Computed values

crystal  symmetry  system  theory  remark  result
Ta2N  P-31m  Al on Ta's site, rich limits set by the pure elements or spontaneous vacancies, ignoring other compounds  optB86b-vdW on r²SCAN geometries  not checked against measurements  solution energy of Al under Ta-rich conditions, relative to bulk Al 1.36 eV; solution energy of Al under N-rich conditions, relative to bulk Al -0.18 eV
NiAl  Pm-3m  N bound to the Al vacancy, N coordinated by 2 Ni and 3 Al, one Ni displaced from its own site onto the Al sublattice, vacancy formation energy included, N referenced to N2 gas and removed Al to elemental Al  RPBE on rescaled r²SCAN geometries  not checked against measurements  solution energy E_sol excluding zero-point energy 2.85 eV; solution energy including r2SCAN zero-point energy 2.87 eV
NiSi  Pnma  manganese on the silicon site (Mn_Si)  PBEsol on r²SCAN geometries  not checked against measurements  heat of solution of manganese (references: bulk Mn and bulk Si) 1.73 eV
Ni3Si  Pm-3m  C trapped at a vacancy of Si, C next to 4 Ni, including the vacancy's formation, C taken from diamond, removed Si referred to the pure element  r²SCAN+rVV10 on rescaled r²SCAN geometries  not checked against measurements  solution energy E_sol excluding zero-point energy 4.51 eV
additional boron atom in the amorphous Ru50Ta50 matrix  -  relaxed from the largest voids, site-averaged  RPBE on r²SCAN geometries  not checked against measurements; a learned potential made the glass  formation energy with μ_B = E(bulk B) -1.07 eV; solution energy at the saddle point of the lowest-barrier hop, relative to bulk B -0.02 eV
an extra Al atom in amorphous SiBCN with 8% H  -  charge +1, Fermi level at mid-gap, mean over cells' lowest sites  DD-PBE0 on r²SCAN geometries  not checked against measurements; the glass is a bond-switching model; the guest binds to a flaw of the glass in some cells; the glass settled further in some cells  E_sol vs. isolated Al atom -5.75 eV
WC  P-6m2  interstitial Ag  PBEsol on r²SCAN geometries  not checked against measurements; it pushes an atom of C off its site  heat of solution of Ag from bulk silver 13.23 eV
HfN  No. 225  substitutional Ag impurity at the N site, rich limits from the elemental reference phases or the onset of spontaneous vacancy formation, neglecting secondary compound phases  optB86b-vdW on r²SCAN geometries  not checked against measurements  solution energy of Ag under Hf-rich conditions, relative to bulk Ag 5.25 eV; solution energy of Ag under N-rich conditions, relative to bulk Ag 6.91 eV
Ru2Al3  I4/mmm  Cl bound to the Al vacancy, lowest-energy Al site, Cl coordinated by 4 Ru and 5 Al, vacancy formation energy included, Cl referenced to Cl2 gas and Al to the pure element  RPBE on rescaled r²SCAN geometries  not checked against measurements  solution energy E_sol excluding zero-point energy 3.05 eV; solution energy including r2SCAN zero-point energy 3.09 eV
additional aluminum atom in the amorphous Ta3N5 matrix  -  +3 charge state, Fermi level at the middle of the gap, averaged over supercells using the most stable site in each  DD-PBE0 on r²SCAN geometries  not checked against measurements; a learned potential made the glass  E_sol vs. isolated Al atom -7.28 eV
an extra Mg atom in amorphous Al2SiO5  -  charge 0, mean over cells' lowest sites  r²SCAN  not checked against measurements; a learned potential made the glass  formation energy with μ_Mg = E(bulk Mg) -0.21 eV; E_sol vs. isolated Mg atom -1.92 eV
Cu  Fm-3m  C bound to a monovacancy, C coordination: 5 Cu, vacancy E_f included, reference state: C (diamond)  PBEsol on rescaled r²SCAN geometries  not checked against measurements  solution energy E_sol excluding zero-point energy 3.71 eV